Computed values

Calculations on the (010) surface of Pb4Cd2S3Se3 (space group C2/m) (12.4 Å film) with HSE06 yield an IP of 4.93 eV.
With N12, we obtain for triclinic KGeTe3(001) (space group No. 2) (6.5 Å thick film) an IP of 3.39 eV.
Calculations on Sn substituting for Bi in a sheet of NiBi2F8 (1 in 6) with LDA+U (remark: not the ground state; doubtful) yield an IP of 6.78 eV.
Calculations on trigonal CsScCdBr6(11-20) (space group No. 149) (7.0 Å thick film) with HISS yield an IP of 8.33 eV.